With r2SCAN+rVV10 shifted to the HSE06 gap, we obtain for cubic BiAgCs2I6 a direct optical absorption coefficient α at λ = 589 nm of 0.00 per μm and an ideal solar conversion efficiency of a 0.5 micron thick PV cell without phonon-assisted absorption of 7.2 %.

With r2SCAN+rVV10, we obtain for PbEu2S3 [P-3m1] a magnetisation μ_0M of 1.06 T and a spin polarization at the Fermi level of 100 %.

With r2SCAN, we obtain for BiInNi2Hf2 [I-42d, tetragonal] an average volume per atom of 19 A^3/atom.

With r2SCAN+rVV10, we obtain for Sr3Ba2As3 [P63/mcm, hexagonal] a theoretical band gap E_g of 0.0 eV.

With r2SCAN, we obtain for Zn4Ag2Ca [I4/mmm, tetragonal] an imaginary part of the interband dielectric function at 0.5 eV of 92, an imaginary part of the interband dielectric function at 0.75 eV of 53, an imaginary part of the interband dielectric function at 1 eV of 52, an imaginary part of the interband dielectric function at 1.25 eV of 25, an imaginary part of the interband dielectric function at 1.5 eV of 18 and an imaginary part of the interband dielectric function at 2 eV of 12.

Calculations on In2Au5Pd5 [C2/m, monoclinic] with r2SCAN yield an unscreened intraband plasma energy of 5.79 eV, a lowest bare plasma energy over all polarisations of 4.98 eV, a negative of the ratio of the real to the imaginary part of the permittivity at 633 nm of 0.60, an α_s (opaque sample) of 33 %, a visible light transmission (VLT) through a 10 nm film of 32 % and a width of the hyperbolic frequency range of 0.00 eV.

With r2SCAN, we obtain for ordered SrGe0.5Si0.5 [P21/m, monoclinic] an imaginary part of the interband dielectric function at 3 eV of 13 and an imaginary part of the interband dielectric function at 5 eV of 6.1.

With r2SCAN+rVV10, we obtain for BiNaRbCs [P-3m1, trigonal] an energy above the convex hull of 3 meV/atom, an atomization energy per atom of 1.84 eV/atom, a theoretical density of 4.20 g cm⁻³ and a formation energy per atom including spin-orbit coupling of -0.512 eV/atom.